Simulation summary

Formula, Symmetry, Case, Functional, Remark, Result, experimental value
face-centered cubic hafnium, -, -, BEEF-vdW, -, calculated band gap 0.00 eV, "Hf (phase not stated): band gap = 0 eV (a metal, no gap)"
hexagonal MoBaSe3, P6_3/mmc, -, PBEsol, -, formation energy -1.03 eV/atom, -
tetragonal CuRuC5N6O, I4mm, -, PBEsol+U, -, largest spin moment on one atom 0.726 μB, -
rhombohedral Ti2YLiO6, R3, uniaxially strained by +0.5% along [11-20], PBEsol, -, "energy relative to the unstrained cell 0.120 meV/atom; uniaxial stress, positive in tension 0.870 GPa", -
cubic Fe13Ge3, Pm-3m, uniaxially strained by +1.5% along [111], r²SCAN, -, calculated band gap 0.00 eV, -
tetragonal AlAg2MgBa, I-4m2, -, PBEsol, -, bulk modulus 49 GPa, -
rhombohedral CuPtCo3, R3m, P = 5 GPa, SevenNet-0 (machine-learned potential), -, volume 12.0 Å³/atom, -
C4F6, R-3m, -, rVV10, -, volume 13.3 Å³/atom, -
rhombohedral HfLu2SrO6, R-3, -1% biaxial strain parallel to (0001), HSE06, -, volume 14.7 Å³/atom, -
tetragonal LiBSe2, I-42d, uniaxially strained by -0.5% along [001], DD-r²SCANH, -, calculated band gap 3.28 eV, -
hexagonal Hg3Ta, P-6m2, -, PBEsol, -, elastic constant C13 83.48 GPa; elastic constant C33 162.9 GPa; elastic constant C44 31.97 GPa; Poisson's ratio (Hill average) 0.370; longitudinal speed of sound in a polycrystal 3.074 km/s; transverse speed of sound in a polycrystal 1.396 km/s, -
Y2Pt2O5, P42/m, -, PBEsol, -, bulk modulus 163 GPa, -
tetragonal SnGaMn6, P4/mmm, -, SOGGA, "not the ground state; doubtful: the cells may be in different spin or electronic states, so their differences needn't come from the stated change", net magnetic moment 1.00 μB/atom, -
La3B2C2N2, C2/m, +1% biaxial strain in the (100) plane, r²SCAN, -, longest distance from La to its first shell of neighbours 2.902 Å; strain normal to the (100) plane -0.498 %, -
monoclinic ordered Hg0.4Cd0.6Se0.6Te0.4, Cm, -, r²SCAN, -, calculated band gap 0.21 eV, -
PtIrCu2Al6, P3m1, -, GAM, -, formation energy -0.19 eV/atom, -